{"formula": "SeSi2", "sg": "No. 63", "xc": "r²SCAN+rVV10", "real permittivity ε′ at 633 nm": 11, "optical dielectric constant (imaginary part, 633 nm)": 1.7}
{"formula": "Ba2Ag3In4Ga", "sg": "P-4m2", "xc": "DFT (r2SCAN)", "DOS at E_F [per eV per atom]": 0.50}
{"formula": "Ca2Pt2Ga", "sg": "C2/c", "xc": "DFT (r2SCAN)", "minimum Pt–Ga interatomic distance [Å]": 2.53, "minimum Ca–Pt interatomic distance [Å]": 3.03}
{"formula": "HfMn3", "sg": "No. 156", "xc": "DFT (r2SCAN)", "abs(m_spin) on Hf (SOC) [Bohr magnetons]": 0.17}